Simulation summary

| Formula | Symmetry | Method | Remark | E_form [eV per atom] |
|---|---|---|---|---|
| ordered Al0.25In0.75O | Amm2, #38 | HSE | - | -1.65 |
| LiAgIn2Se2S2 | C2, #5 | HSE | - | -0.80 |
| LaAuOS | Cmme | LDA | - | -2.19 |
| ordered Cd0.25Hg0.75S0.25Se0.25Te0.5 | Cm, #8 | rev-vdW-DF2 | doubtful: it includes the strain energy of another functional's geometry | -0.19 |